DFT results

At the DFT (PBE) level, PbSSeTa [P31m] shows an E$_{mix}$ (ref. TaPbSe$_2$ and TaPbS$_2$, both P$\bar{6}$m2) of -0.833 meV/atom.